DFT results

Q: What does optB88-vdW give for 1T-nickel ditelluride in No. 164?
A: The product of resistivity and electron mean free path in the ab plane is 13.02 10⁻¹⁶ Ω m².

Task: estimate the DFT (r2SCAN) result for WSi in P-6m2.
Answer: product of resistivity and electron mean free path in the ab plane 22.36 10⁻¹⁶ Ω m² and c-axis resistivity–mean free path product 14.38 10⁻¹⁶ Ω m²

Task: estimate the DFT (PBE) result for AgBi2 in No. 166 (in the AgIn2 lattice).
Answer: product of resistivity and electron mean free path in the ab plane 6.971 10⁻¹⁶ Ω m² and c-axis resistivity–mean free path product 11.01 10⁻¹⁶ Ω m²

Q: What does DFT (PBEsol) give for ordered Hf0.5Zr0.5N in No. 187?
A: The product of resistivity and electron mean free path in the ab plane is 27.63 10⁻¹⁶ Ω m², the c-axis resistivity–mean free path product is 6.556 10⁻¹⁶ Ω m², the ν_VRH is 0.250, the longitudinal sound velocity vl (polycrystalline) is 6.806 km s⁻¹, the transverse acoustic velocity vT in polycrystalline form is 3.930 km s⁻¹ and the elastic Debye temperature θD is 574.4 K.

Q: What does DFT (PBE) give for AuLi in P63/mmc?
A: The product of resistivity and electron mean free path in the ab plane is 30.48 10⁻¹⁶ Ω m² and the c-axis resistivity–mean free path product is 8.027 10⁻¹⁶ Ω m².

Task: estimate the DFT (PBEsol) result for LaCu2 in P6/mmm.
Answer: product of resistivity and electron mean free path in the ab plane 9.547 10⁻¹⁶ Ω m² and c-axis resistivity–mean free path product 15.80 10⁻¹⁶ Ω m²

Q: What does DFT (PBEsol) give for W3Nb2 in I4/mmm?
A: The product of resistivity and electron mean free path in the ab plane is 7.379 10⁻¹⁶ Ω m², the c-axis resistivity–mean free path product is 9.365 10⁻¹⁶ Ω m², the ν_VRH is 0.315, the longitudinal sound velocity vl (polycrystalline) is 5.235 km s⁻¹, the transverse acoustic velocity vT in polycrystalline form is 2.720 km s⁻¹ and the elastic Debye temperature θD is 357.3 K.

Task: estimate the DFT (PBEsol) result for titanium digermanide in No. 139.
Answer: product of resistivity and electron mean free path in the ab plane 8.411 10⁻¹⁶ Ω m² and c-axis resistivity–mean free path product 22.97 10⁻¹⁶ Ω m²

Q: What does DFT (PBE) give for NiAs-type nickel bismuthide?
A: The product of resistivity and electron mean free path in the ab plane is 8.273 10⁻¹⁶ Ω m² and the c-axis resistivity–mean free path product is 11.09 10⁻¹⁶ Ω m².

Q: What does DFT (PBEsol) give for L11 PtCu (external pressure of 3 GPa)?
A: The product of resistivity and electron mean free path in the ab plane is 6.481 10⁻¹⁶ Ω m² and the c-axis resistivity–mean free path product is 14.32 10⁻¹⁶ Ω m².

Task: estimate the DFT (PBEsol) result for gamma titanium aluminide.
Answer: product of resistivity and electron mean free path in the ab plane 8.126 10⁻¹⁶ Ω m² and c-axis resistivity–mean free path product 10.19 10⁻¹⁶ Ω m²

Q: What does DFT (PBE) give for ZrTaC2 in R-3m?
A: The product of resistivity and electron mean free path in the ab plane is 10.81 10⁻¹⁶ Ω m² and the c-axis resistivity–mean free path product is 9.613 10⁻¹⁶ Ω m².

Task: estimate the DFT-LDA result for L10 AuCu in P4/mmm.
Answer: product of resistivity and electron mean free path in the ab plane 8.506 10⁻¹⁶ Ω m² and c-axis resistivity–mean free path product 9.129 10⁻¹⁶ Ω m²

Task: estimate the PBE+D3(BJ) result for zirconium ditelluride in No. 164 (external pressure of 4 GPa).
Answer: product of resistivity and electron mean free path in the ab plane 16.89 10⁻¹⁶ Ω m² and c-axis resistivity–mean free path product 51.10 10⁻¹⁶ Ω m²

Task: estimate the DFT (PBEsol) result for PdPt3 in No. 123.
Answer: product of resistivity and electron mean free path in the ab plane 3.914 10⁻¹⁶ Ω m² and c-axis resistivity–mean free path product 4.263 10⁻¹⁶ Ω m²

Task: estimate the DFT (PBEsol) result for W2Nb in No. 139 (in the W2Mo lattice).
Answer: product of resistivity and electron mean free path in the ab plane 8.344 10⁻¹⁶ Ω m² and c-axis resistivity–mean free path product 9.545 10⁻¹⁶ Ω m²

Task: estimate the DFT (PBE) result for NbZrC2 in No. 166 (in the HfZrC2 lattice).
Answer: product of resistivity and electron mean free path in the ab plane 12.02 10⁻¹⁶ Ω m² and c-axis resistivity–mean free path product 10.30 10⁻¹⁶ Ω m²

Q: What does DFT (PBEsol) give for sudburyite (PdSb) in P63/mmc (at 2 GPa)?
A: The product of resistivity and electron mean free path in the ab plane is 10.18 10⁻¹⁶ Ω m² and the c-axis resistivity–mean free path product is 10.20 10⁻¹⁶ Ω m².

Task: estimate the DFT (PBE) result for VWCAs in R3m.
Answer: product of resistivity and electron mean free path in the ab plane 14.38 10⁻¹⁶ Ω m² and c-axis resistivity–mean free path product 10.79 10⁻¹⁶ Ω m²

Task: estimate the DFT (PBE) result for Ga2Cu in No. 164.
Answer: product of resistivity and electron mean free path in the ab plane 7.112 10⁻¹⁶ Ω m² and c-axis resistivity–mean free path product 13.52 10⁻¹⁶ Ω m²

Task: estimate the DFT (PBEsol) result for D022 titanium trialuminide in No. 139.
Answer: product of resistivity and electron mean free path in the ab plane 14.17 10⁻¹⁶ Ω m² and c-axis resistivity–mean free path product 15.10 10⁻¹⁶ Ω m²

Task: estimate the DFT (PBEsol) result for hexagonal tungsten carbide in No. 187.
Answer: product of resistivity and electron mean free path in the ab plane 23.85 10⁻¹⁶ Ω m², c-axis resistivity–mean free path product 28.19 10⁻¹⁶ Ω m², ν_VRH 0.209, longitudinal sound velocity vl (polycrystalline) 7.141 km s⁻¹, transverse acoustic velocity vT in polycrystalline form 4.329 km s⁻¹ and elastic Debye temperature θD 654.2 K
Experimentally, it has a Poisson's ratio of 0.23 (α-WC), a longitudinal speed of sound of 7.04 km/s (ceramic, hot-pressed, 2.8 wt% W2C, about 1% porosity), a transverse speed of sound of 4.18 km/s (ultrasonic) and a Debye temperature of 493 K (calorimetric).

Q: What does DFT (PBE) give for D022 TaAl3 in I4/mmm?
A: The product of resistivity and electron mean free path in the ab plane is 54.57 10⁻¹⁶ Ω m² and the c-axis resistivity–mean free path product is 38.26 10⁻¹⁶ Ω m².

Q: What does DFT (PBEsol) give for TaVC2 in P-6m2?
A: The product of resistivity and electron mean free path in the ab plane is 10.96 10⁻¹⁶ Ω m² and the c-axis resistivity–mean free path product is 5.840 10⁻¹⁶ Ω m².

Task: estimate the DFT (PBEsol) result for TaAgCo2 in P4/mmm.
Answer: product of resistivity and electron mean free path in the ab plane 34.32 10⁻¹⁶ Ω m², c-axis resistivity–mean free path product 52.76 10⁻¹⁶ Ω m², ν_VRH 0.298, longitudinal sound velocity vl (polycrystalline) 5.398 km s⁻¹, transverse acoustic velocity vT in polycrystalline form 2.894 km s⁻¹ and elastic Debye temperature θD 408.2 K

Q: What does PBE+D3(BJ) give for vanadium diselenide in No. 164 (remark: not the ground state)?
A: The product of resistivity and electron mean free path in the ab plane is 12.32 10⁻¹⁶ Ω m².

Q: What does DFT (PBE) give for AlB2-type NbB2 in P6/mmm?
A: The product of resistivity and electron mean free path in the ab plane is 6.117 10⁻¹⁶ Ω m² and the c-axis resistivity–mean free path product is 5.907 10⁻¹⁶ Ω m².

Q: What does DFT (PBE) give for L10 TiGa in P4/mmm?
A: The product of resistivity and electron mean free path in the ab plane is 8.624 10⁻¹⁶ Ω m² and the c-axis resistivity–mean free path product is 12.63 10⁻¹⁶ Ω m².

Q: What does DFT (PBEsol) give for TiNbSi2 in No. 166?
A: The product of resistivity and electron mean free path in the ab plane is 12.45 10⁻¹⁶ Ω m² and the c-axis resistivity–mean free path product is 18.14 10⁻¹⁶ Ω m².

Task: estimate the revPBE result for AlAg in R-3m.
Answer: product of resistivity and electron mean free path in the ab plane 7.074 10⁻¹⁶ Ω m² and c-axis resistivity–mean free path product 12.22 10⁻¹⁶ Ω m²

Task: estimate the WC result for hexagonal molybdenum phosphide.
Answer: product of resistivity and electron mean free path in the ab plane 12.51 10⁻¹⁶ Ω m² and c-axis resistivity–mean free path product 8.974 10⁻¹⁶ Ω m²

Task: estimate the DFT (PBEsol) result for MoW2 in No. 139.
Answer: product of resistivity and electron mean free path in the ab plane 7.389 10⁻¹⁶ Ω m² and c-axis resistivity–mean free path product 7.242 10⁻¹⁶ Ω m²